Calculated properties

Calculations on a vacancy–hydrogen defect pair (Vac_{O}–H_{i}) in hafnium orthosilicate [I4_1/amd] (charge -2, spin 1/2, about C1 symmetry, nucleus: Hf with 1 H at 1.86 Å and 6 O at 2.20 to 2.64 Å, with the most spin) with r²SCAN on HSE06 geometries yield a net unpaired spin inside the atomic Voronoi polyhedron of 0.343 electrons.

Calculations on an oxygen divacancy (Vac_{O}–Vac_{O}) in A-lanthanum(III) oxide (charge -2, spin 1, on the O site with 6 La at a mean 2.73 Å and the O site with 4 La at a mean 2.39 Å, about Cs symmetry, nucleus: La with 6 O at 2.35 to 2.77 Å, 3.74 Å from the atom with the most spin) with PBEsol on HSE06 geometries yield a net unpaired spin inside the atomic Voronoi polyhedron of 0.097 electrons.

With r²SCAN on HSE06 geometries, we obtain for a gold–hydrogen defect pair (Au_{Si}–H_{i}) in c-silicon (charge +1, spin 1/2, about C1 symmetry, nucleus: Si with 3 Si at 2.32 to 2.39 Å and 1 Au at 2.36 Å, 4.01 Å from the atom with the most spin) a net unpaired spin inside the atomic Voronoi polyhedron of 0.054 electrons.

With hybrid DFT (HSE06), we obtain for iron in an interstitial position in 4H-silicon carbide (4H polytype, charge -1, spin 1/2, about C1 symmetry, nucleus: Si with 4 C at 1.88 to 2.00 Å and 1 Fe at 2.22 Å, 2.22 Å from the atom with the most spin) a net unpaired spin inside the atomic Voronoi polyhedron of -0.006 electrons, a s-orbital spin population in the atom's PAW sphere of -0.001 electrons, an atomic p spin population ρ_p (PAW sphere) of 0.004 electrons and a d-orbital spin population in the atom's PAW sphere of -0.003 electrons.

Calculations on iron substituting for silicon in β-silicon nitride [P6_3/m] (charge 0, spin 2, about Cs symmetry, nucleus: Si with 4 N at 1.73 Å, 3.05 Å from the atom with the most spin) with r²SCAN on HSE06 geometries (remark: the ground state is unsure) yield a net unpaired spin inside the atomic Voronoi polyhedron of 0.013 electrons.

Calculations on F on O's site next to F on O's site in alpha-quartz SiO2 [P3221] (charge -1, spin 1/2, about C1 symmetry, nucleus: Si with 4 O at 1.58 to 1.63 Å, 3.14 Å from the atom with the most spin) with DD-PBE0 on HSE06 geometries (remark: this charge is never the stable one) yield a net unpaired spin inside the atomic Voronoi polyhedron of 0.008 electrons.

Calculations on a vacancy of O in HfZrO4 [Pc] (polar orthorhombic phase, Hf and Zr in alternate (001) planes, charge -1, spin 1/2, on the O site with 2 Hf and 2 Zr at a mean 2.19 Å, about C1 symmetry, nucleus: Hf with 7 O at 2.04 to 2.23 Å, 3.93 Å from the atom with the most spin) with r²SCAN on HSE06 geometries yield a net unpaired spin inside the atomic Voronoi polyhedron of 0.005 electrons.

With DD-PBE0 on HSE06 geometries, we obtain for arsenic substituting for hafnium in m-hafnium dioxide (charge 0, spin 1/2, about C1 symmetry, nucleus: Hf with 7 O at 2.03 to 2.24 Å, 3.69 Å from the atom with the most spin) (remark: this charge is never the stable one) a net unpaired spin inside the atomic Voronoi polyhedron of 0.007 electrons.

Calculations on a boron–hydrogen defect pair (B_{Ge}–H_{i}) in zinc blende SiGe [F-43m] (an ordered alloy, charge -1, spin 1/2, about C3v symmetry, nucleus: Si with 4 Ge at 2.40 to 2.41 Å, 6.79 Å from the atom with the most spin, mean of 3 alike) with DD-PBE0 on HSE06 geometries (remark: this charge is never the stable one; probably depends on the cell's size) yield a net unpaired spin inside the atomic Voronoi polyhedron of 0.002 electrons.

With DD-PBE0 on HSE06 geometries, we obtain for an oxygen divacancy (Vac_{O}–Vac_{O}) in sinoite (disilicon dinitride oxide) (charge -1, spin 1/2, about Cs symmetry, nucleus: Si with 3 N at 1.76 to 1.83 Å and 1 Si at 2.44 Å, with the most spin, mean of 2 alike) a net unpaired spin inside the atomic Voronoi polyhedron of 0.171 electrons.